Compound; Space group; System; Method; Remark; Result
Fe_i (within the layer) in free-standing single-layer InSe; -; -; r2SCAN+rVV10; "the same atoms are lower as another defect; not checked against measurements"; binding energy of the free neutral atom to the sheet (positive if bound) 2.61 eV
clean Nb(110); -; ordered monolayer of the carboxylic acid C11H5F17O2 (R-COOH → RCOO* + ½ H2, R = 1H,1H,2H,2H-perfluorodecyl), 2.61 molecules/nm², 1 per cell; rev-vdW-DF2; "this kind of calculation missed its lab check; a carboxylate has bent over, and binds through its carbon too"; ML thickness (top atom of uncoated substrate to top atom of film, leaving out H) 11.9 angstrom
clean Co(0001); -; ordered monolayer of the alkyne C12H5F17 (R-C≡CH → RCC* + ½ H2, R = 1H,1H,2H,2H-perfluorodecyl), 2.72 molecules/nm², 1 per cell; BEEF-vdW on rev-vdW-DF2 geometries; "not checked against measurements; uncertain by about 0.2 μB"; Δμ_spin of the ferromagnetic slab (coated − uncoated) -1.2 μB per molecule
HCO* → CO* + H* step on Al-terminated D0₂₃-ZrAl3(110); -; -; r2SCAN+rVV10//rev-vdW-DF2; "the same calculation in rev-vdW-DF2 missed its lab check; the barrier may be too low, as DFT didn't follow the whole path"; barrier height from the adsorbed reactant to the transition state 1.19 eV
In-Zn-O in the amorphous phase (In:Zn at. ratio 5:1); -; "O atom (neighbours Zn at 2.01 Å (which has 3 O), In at 2.05 Å (6 O), Zn at 2.09 Å (4 O), In at 2.18 Å (6 O); 2.76 Å from the defect) at an O vacancy (charge 0; the missing O was bonded to 1 In and 2 Zn; nearest metals Zn at 1.6 Å, Zn at 1.6 Å, In at 1.8 Å, In at 3.1 Å and In at 3.6 Å), 1 eV smearing, energy calibration from the experimental ZnO peak position"; r2SCAN with half a core hole; "such values missed their lab check; a learned potential made the glass"; "O K-edge onset energy (σ = 0.25 Mb) 531.55 eV; center of mass of the O K-edge XAS spectrum between 528 and 548 eV 538.59 eV; O K-edge XANES peak energy (peak 1 of 3) 533.4 eV; E_peak (O K-edge XAS, 2nd of 3 peaks) 538.0 eV; energy position of peak 3 of 3 in the O K-edge absorption spectrum 540.9 eV"
amorphous Ga2O3 (a-Ga2O3); -; "O atom (neighbours Ga at 1.79 Å (which has 4 O), Ga at 1.88 Å (5 O), Ga at 1.99 Å (5 O); 1.44 Å from the defect) at an O vacancy (charge +2; the missing O was bonded to 3 Ga; nearest metals Ga at 1.6 Å, Ga at 2.1 Å, Ga at 2.2 Å, Ga at 3.1 Å and Ga at 3.3 Å)"; LAK on r2SCAN geometries; "such values missed their lab check; a learned potential made the glass; includes a lasting rearrangement of the glass"; "NQCC C_Q for ¹⁷O 4.19 MHz; ηQ 0.44"
tungsten disulfide; -; lattice W atom given an initial recoil energy, 2H polytype, 6-fold S-coordinated, 150-atom supercell at 0 K, r2SCAN+rVV10 lattice constants, recoil along [0.69 0.31 -1 -0.51], 31° from the nearest bond direction, impact parameter 1.2 Å to the S atom 2.1 Å ahead; r2SCAN molecular dynamics; not checked against measurements; total formation energy of the relaxed defects left by a recoil of 17.2 eV 9.53 eV
AlN(10-10), with one NH2 on each top Al and one H on each top N; -; etch step *NH + HF(g) → F (held as an anion, near the surface but with no covalent bond to it) + *NH-H (HF splitting its H-F bond), 0.93 nm² cell; HSE06-D3(BJ)//r2SCAN+rVV10; -; "calculated thin-slab energy gap before the reaction step, taking surface states into account 4.91 eV; slab HOMO energy vs. vacuum before the reaction step -5.93 eV; lowest unoccupied orbital energy of the initial slab on the absolute vacuum scale -1.01 eV"
polar o-Hf0.5Zr0.5O2 co-doped on the cation sublattice with Y (12.5%) and W (6.25%); -; fully relaxed, one Hf13Zr13Y4W2O64 SQS, uniform switching through the tetragonal P4_2/nmc structure; DFT-PBEsol; not checked against measurements; "barrier height for polarization switching 28.1 meV per formula unit; total energy change on polarization reversal with the dopant configuration frozen 1.6 meV per formula unit; switched charge density along c divided by two (Ps) 49.8 μC/cm2"
pentatitanium trisilicide; P63/mcm, no. 193; magnesium at the titanium position, most stable of the symmetry-inequivalent sites, chemical-potential limits from the pure elements or the onset of spontaneous vacancies, other compounds neglected; optB86b-vdW on r2SCAN geometries; not checked against measurements; "solution energy of Mg under Ti-rich conditions, relative to bulk Mg 1.35 eV; solution energy of Mg under Si-rich conditions, relative to bulk Mg 0.11 eV"
Pca2₁ HfO2 with 6.25% Y on cation sites, compensated by vacancies on 1.56% of O sites; -; on a (111) polar-phase template at -1% epitaxial strain, in its own energetically favored orientation, one Hf30Y2O63 quasirandom configuration; DFT-PBEsol; not checked against measurements; calculated band gap (counting any defect levels) 3.39 eV
ordered Ga0.875Al0.125As; F-43m, no. 216; tellurium at the arsenic position, ordered alloy, 16e site, 4 Ga neighbours at a mean 2.46 Å; HSE06 + a hydrogenic model with r2SCAN's band mass; "spin-orbit coupling matters here, and is left out; this method missed its lab check"; "(+1/0) defect level above the top of the valence band 1.48 eV; (+1/0) defect level below the bottom of the conduction band 0.00 eV"
baddeleyite-type hafnium oxide; -; complex of indium at the hafnium position and niobium at the hafnium position, most stable geometry for each charge state; DFT-r2SCAN; not checked against measurements; "relaxation volume in charge state 0 0.1 Å^3; rate of change of formation energy with (001) in-plane biaxial tensile strain at charge 0 29 meV/%; ∂E_form/∂ε for [100] uniaxial loading with free lateral relaxation, tensile strain positive, charge 0 6 meV/%"
shorted capacitor of tetragonal (P4mm) PbTiO3 (001) on SrO-ended SrRuO3(001) and under Pt(001); -; 17 cation planes thick, ending in TiO2, cubic perovskite SrRuO3 and fcc Pt strained to fit the film, abrupt single-domain model, polarized away from the top interface, reached by spontaneous reversal from the opposite polarity, planes counted from the interface that the polarization points away from; r2SCAN+rVV10; not checked against measurements; "mean net Bader charge on the cations of cation layer 13 2.30 e; mean net Bader charge on the cations of cation layer 14 1.43 e; mean net Bader charge on the cations of cation layer 15 2.29 e; mean net Bader charge on the cations of cation layer 16 1.43 e; mean net Bader charge on the cations of cation layer 17 2.27 e"
one Br atom on suspended single-layer hexagonal BN containing a one-ring (six-atom) vacancy with 6 edge atoms each passivated by a single H; -; -; r2SCAN+rVV10; the atom probably desorbs more easily than it passes; ΔE_ZPE for permeation through the sheet, starting from the adsorption site 0.01 eV
alpha-alumina; -; niobium at the aluminum position, charge +1, spin 1/2, about C1 symmetry, nucleus: Al with 6 O at 1.84 to 1.98 Å, 3.29 Å from the atom with the most spin; DD-PBE0 on HSE06 geometries; -; "²⁷Al quadrupolar coupling constant 2.36 MHz; net spin within the atom's Voronoi cell 0.004 electrons"
Ga vacancy with added 2 H near the interface of Al2O3 on GaN(0001); -; 3.4 Å inside GaN from interface 1, Al2O3/GaN on the (0001) Ga face; TASK; "one site in one model; a metastable level in HSE06; includes a wider rearrangement of the stack; an unsure charge correction; the same calculation in HSE06 missed its lab check"; (+5/+4) charge transition level above the VBM of GaN 0.22 eV
the reaction O2* → 2 O* on Ru(10-15) precovered with 0.6 cymene per nm²; -; 1.69 nm² cell, cymene: p-cymene; r2SCAN+rVV10//rev-vdW-DF2; "the same calculation in rev-vdW-DF2 missed its lab check on clean surfaces' barriers; the search may have missed a lower arrangement of the layer"; reverse activation energy relative to the separately adsorbed products 3.88 eV
the reaction Ni(tmeda)(C2H5)Cl* + H* → Ni(tmeda)Cl* + C2H6* on Al-terminated Ni2Al3(10-11); -; tmeda: tetramethylethylenediamine; rev-vdW-DF2; "this method missed its lab check; a bond is so stretched that an adsorbate may be little more than its pieces; a pose with a barely broken bond is lower"; ETS − EIS, with the reactants adsorbed separately as the initial state 1.52 eV
4H-silicon carbide; -; complex of magnesium at the silicon position and magnesium at the silicon position, 4H polytype, charge -1, spin 3/2, on the hexagonal site of Si and the quasi-cubic site of Si, about C1 symmetry, nucleus: Mg with 4 C at 2.05 to 2.15 Å, part of the defect, 2.09 Å from the atom with the most spin; DFT-HSE06; -; "CQ(²⁵Mg) -12.7 MHz; quadrupolar asymmetry parameter ηQ 0.81; net spin within the atom's Voronoi cell 0.075 electrons; net s-electron spin within the atom's projector augmented-wave sphere -0.004 electrons; p-projected spin magnetization within the atom's PAW sphere 0.024 electrons; d-orbital spin population in the atom's PAW sphere 0.011 electrons"
Ga-Zn-O in the amorphous phase (Ga:Zn at. ratio 2:1); -; "Zn atom (neighbours O at 1.89, 1.91, 1.92 and 2.05 Å; nearest metal Ga at 2.78 Å), defect-free, melt-quenched sample 5"; LAK ΔSCF on r2SCAN geometries; "not checked against measurements; a learned potential made the glass"; EB(Zn 2p) − ⟨EB(Zn 2p, defect-free film)⟩ -0.24 eV
cubic Y2O3; Ia-3; Cu on Y's site, charge -1, spin 1/2, on the Y site with 6 O at a mean 2.28 Å, about C1 symmetry, nucleus: Y with 6 O at 2.24 to 2.37 Å, 3.33 Å from the atom with the most spin; DD-PBE0 on HSE06 geometries; "hardly checked against measurements for such a metal; the isotropic part lacks core polarization"; "isotropic HFCC of ⁸⁹Y 1.05 MHz; axial component b of the ⁸⁹Y hyperfine tensor (where A∥ = a + 2b) -0.16 MHz"
Ni on the Si site at the (112)[1-10] symmetric tilt grain boundary in C11b MoSi2; -; solute coverage of one atom per 0.82 nm²; DFT-r2SCAN; not checked against measurements; "Rice-Wang strengthening energy per solute atom (positive = strengthening, negative = embrittling), solute in its most stable site on either fracture surface 0.30 eV; segregation-induced change in ideal work of fracture per unit area, solute at its most stable site on either fracture surface 0.06 J m-2; surface binding energy of the solute with respect to a substitutional site in bulk MoSi2, most stable site on either fracture surface, negative for binding -0.86 eV"
clean Au(111) surface after uptake of 3.4 F atoms/nm²; -; reaction 1/2 F2(g) → F(surface), surface unit cell of 0.87 nm²; rev-vdW-DF2//r2SCAN+rVV10; r2SCAN+rVV10 missed its lab check; "mean energy of reaction for building up this coverage from zero -1.69 eV; avg. reaction energy, initial coverage 1.1 nm⁻², final coverage as stated -1.67 eV"
the reaction CH3CH2CH2CH* → CH3CH2CH2C* + H* on Ir(100); -; -; harmonic transition-state theory on r2SCAN+rVV10//rev-vdW-DF2; the same calculation in rev-vdW-DF2 missed its lab check on barriers; "log10 of the forward rate constant in s⁻¹ at 200 °C 12.9; log10 of the forward rate constant in s⁻¹ at 300 °C 12.9; log10 of the forward rate constant in s⁻¹ at 400 °C 12.8; lg(k_rev/s⁻¹) at 300 °C, site-normalised, unit coverages 3.3"
a shorted capacitor of wurtzite AlN (0001) between Ru(0001) electrodes; -; 16 cation planes thick, hcp Ru strained to fit the film, abrupt single-domain model; RPBE on r2SCAN+rVV10 geometries; "not checked against measurements; sensitive to the k-mesh"; internal electric field along the film normal (positive along the polarization) 0.4 MV/cm
RuF5 adsorbed on Al-terminated RuAl(100) precovered with 2.8 CH3CH(CH2)CH3 per nm²; -; 1.07 nm² cell; RPBE//rev-vdW-DF2; "the same calculation in rev-vdW-DF2 missed its lab check on clean surfaces; it may split as it lands"; "chemisorption or physisorption energy (negative if bound) -6.73 eV; adsorption energy relative to that on the clean surface (positive = destabilized) 1.04 eV"
zincblende Si0.5Ge0.5; -; complex of boron at the germanium position and fluorine at an interstitial site, an ordered alloy, charge -1, spin 1/2, about Cs symmetry, nucleus: Ge with 4 Si at 2.40 to 2.41 Å, 3.25 Å from the atom with the most spin; r2SCAN on HSE06 geometries; "this charge is never the stable one; probably depends on the cell's size"; net spin within the atom's Voronoi cell 0.017 electrons
amorphous In-Ga oxide (In:Ga = 1:2); -; "O atom (bonded to 1 In and 2 Ga; 3.88 Å from the defect) (the higher in coupling of 2 such) at an O vacancy holding two H (charge +2; as one H on metal and a hydroxyl; the missing O was bonded to 2 Ga; nearest metals Ga at 1.8 Å, Ga at 2.0 Å, Ga at 2.7 Å, In at 3.3 Å and In at 3.5 Å)"; DFT-r2SCAN; "such values missed their lab check; a learned potential made the glass"; "NQCC C_Q for ¹⁷O 5.44 MHz; ηQ 0.59"
gallium phosphide; F-43m, no. 216; B replacing Ga at the coherent twin interface with (111) twin plane, ortho-twin, in the 0 charge state; r2SCAN (VASP); -; V_rel (far from the fault) -20.9 Å^3
clean Mo(110); -; band of the symmetric C-H stretch of CH3 bonded to N (one mode per cell) at the reacting site after the step NMe2* → NMe* + CH3* (earlier: NMe2 is adsorbed alone), 1.1 nm² supercell; r2SCAN+rVV10; "not checked against measurements; the product may have lower forms"; IR intensity per cell with the field normal to the surface 22 km/mol
α-cristobalite SiO2(101) with a single-silanol density of 4.9 nm⁻²; -; "band of the bend of OH bonded to Hf and Si (mixed with the Si-O stretch of OH bonded to Si; bend of OH bonded to Si; the higher in wavenumber of 2 such; 2 modes per cell) at the reacting site before the step Hf-O-H* + HfCl4 → Hf-O-HfCl3* + HCl (earlier: HfCl4 binds at O-H and loses Cl as HCl, then H2O replaces the grafted group's Cl with OH, releasing HCl (three times)), 1.6 nm² supercell"; r2SCAN+rVV10; such values missed their lab check in r2SCAN+rVV10; intensity-weighted average harmonic wavenumber 1004 1/cm